Computed values

[phonons at Γ and the response to a field (r²SCAN+rVV10)] RhTe₆Br₃ (R3̄c): total (electronic + ionic) dielectric constant passed to AMSET = 22.1, effective polar optical phonon energy = 15 meV
[phonons at Γ and the response to a field (r²SCAN+rVV10)] AgGaTeSe (Cc): total (electronic + ionic) dielectric constant passed to AMSET = 11.4, effective polar optical phonon energy = 24 meV
[phonons at Γ and the response to a field (r²SCAN+rVV10)] MgCdGe₂P₄ (I4̄): total (electronic + ionic) dielectric constant passed to AMSET = 11.7, effective polar optical phonon energy = 44 meV
[phonons at Γ and the response to a field (r²SCAN)] tetradymite-type Sb₂Te₂S (R3̄m), temperature: 600, bands: hse06, carriers: electrons, doping: 19: total (electronic + ionic) dielectric constant passed to AMSET = 106.0, effective polar optical phonon energy = 23 meV
[phonons at Γ and the response to a field (r²SCAN)] zinc-blende CdS (F-43m): total (electronic + ionic) dielectric constant passed to AMSET = 9.1, effective polar optical phonon energy = 36 meV
[phonons at Γ and the response to a field (r²SCAN+rVV10)] BiCuTe2 (Pnma): total (electronic + ionic) dielectric constant passed to AMSET = 34.9, effective polar optical phonon energy = 11 meV
[phonons at Γ and the response to a field (r²SCAN+rVV10)] CdSbP (C2), temperature: 600, bands: hse06, carriers: electrons, doping: 19: total (electronic + ionic) dielectric constant passed to AMSET = 21.4, effective polar optical phonon energy = 14 meV
[phonons at Γ and the response to a field (r²SCAN+rVV10)] RbSbBrF₃ (P1̄): total (electronic + ionic) dielectric constant passed to AMSET = 7.3, effective polar optical phonon energy = 24 meV
[phonons at Γ and the response to a field (r²SCAN+rVV10)] ZnCN2 (I-42d): total (electronic + ionic) dielectric constant passed to AMSET = 6.8, effective polar optical phonon energy = 43 meV
[phonons at Γ and the response to a field (r²SCAN+rVV10)] ZnIn₃AsSe₄ (P1): total (electronic + ionic) dielectric constant passed to AMSET = 10.9, effective polar optical phonon energy = 25 meV
[phonons at Γ and the response to a field (r²SCAN+rVV10)] Ga₄SnSb₂Se (I4̄2m): total (electronic + ionic) dielectric constant passed to AMSET = 18.1, effective polar optical phonon energy = 24 meV
[phonons at Γ and the response to a field (r²SCAN+rVV10)] Ca₂CdSb₂ (Pnma): total (electronic + ionic) dielectric constant passed to AMSET = 23.9, effective polar optical phonon energy = 18 meV
[phonons at Γ and the response to a field (r²SCAN+rVV10)] HfSnS₃ (Pnma), temperature: 300, carriers: holes, doping: 19: total (electronic + ionic) dielectric constant passed to AMSET = 20.6, effective polar optical phonon energy = 26 meV
[phonons at Γ and the response to a field (r²SCAN+rVV10)] Be₄Te₃Se (P4̄m2), temperature: 300, carriers: electrons, doping: 19: total (electronic + ionic) dielectric constant passed to AMSET = 8.1, effective polar optical phonon energy = 61 meV
[phonons at Γ and the response to a field (r²SCAN)] MgCd2ZnO4 (Imma): total (electronic + ionic) dielectric constant passed to AMSET = 18.0, effective polar optical phonon energy = 63 meV
[phonons at Γ and the response to a field (r²SCAN+rVV10)] Pb₂P₂Se₆ (P2₁/c), temperature: 900, bands: hse06, carriers: electrons, doping: 19: total (electronic + ionic) dielectric constant passed to AMSET = 39.9, effective polar optical phonon energy = 13 meV
[phonons at Γ and the response to a field (r²SCAN+rVV10)] Al₂TeSe₄ (I4/m): total (electronic + ionic) dielectric constant passed to AMSET = 16.3, effective polar optical phonon energy = 28 meV
[phonons at Γ and the response to a field (r²SCAN)] Cu₂HgSiTe₂S₂ (C2): total (electronic + ionic) dielectric constant passed to AMSET = 15.4, effective polar optical phonon energy = 16 meV
[phonons at Γ and the response to a field (r²SCAN+U)] Sr4SnN4 (P-1): total (electronic + ionic) dielectric constant passed to AMSET = 17.1, effective polar optical phonon energy = 46 meV
[phonons at Γ and the response to a field (r²SCAN)] AgCuAl₂S₄ (I4̄2m): total (electronic + ionic) dielectric constant passed to AMSET = 7.8, effective polar optical phonon energy = 50 meV
[phonons at Γ and the response to a field (r²SCAN)] MgCd2Se2S (Cmc21): total (electronic + ionic) dielectric constant passed to AMSET = 8.5, effective polar optical phonon energy = 30 meV
[phonons at Γ and the response to a field (r²SCAN+rVV10)] Ge₄Te₃Se (R3m): total (electronic + ionic) dielectric constant passed to AMSET = 92.5, effective polar optical phonon energy = 19 meV
[phonons at Γ and the response to a field (r²SCAN+rVV10)] HgCd₃Se₄ (P4̄3m): total (electronic + ionic) dielectric constant passed to AMSET = 13.1, effective polar optical phonon energy = 15 meV
[phonons at Γ and the response to a field (r²SCAN+rVV10)] LiGeSbTe₃ (P3m1): total (electronic + ionic) dielectric constant passed to AMSET = 244.4, effective polar optical phonon energy = 23 meV